Calculated properties

## Rh2Bi in Fm-3m
MACE-MPA-0 (machine-learned potential) results
Voigt–Reuss–Hill shear modulus: 20.92 GPa
VRH Young's modulus: 59.63 GPa
elastic stiffness constant C11: 157.8 GPa
elastic stiffness constant C12: 119.5 GPa
elastic stiffness constant C44: 22.22 GPa
Voigt-Reuss-Hill Poisson ratio ν_VRH: 0.425

## V2C in Fd-3m
GFN1-xTB (tight binding) results
Voigt–Reuss–Hill shear modulus: 42.78 GPa
VRH Young's modulus: 115.3 GPa
elastic stiffness constant C11: 175.9 GPa
elastic stiffness constant C12: 101.4 GPa
elastic stiffness constant C44: 46.91 GPa